Calculated properties

Calculations on an O atom (bonded to 2 In and 1 Zn at 1.92 to 2.06 Å) in low-density a-InGaZnO4 model with ρ = 4.75 g·cm⁻³ (pristine, quenched model 1) with r²SCAN with semicore states (remark: such values missed their lab check; a learned potential made the glass) yield a ¹⁷O quadrupolar coupling constant C_Q of 4.92 MHz.
Calculations on the band of the umbrella of CH3 bonded to Si (2 modes per cell) at the reacting site after the step O-H* + SiMe3Cl → O-SiMe2Cl* + CH4 on α-cristobalite SiO2(101) with 4.9 single silanols per nm² (1.6 nm² cell) with GGA-PBEsol (remark: not checked against measurements; the product may have lower forms) yield an integrated IR absorption intensity per cell, polarised along the surface normal of 20 km/mol.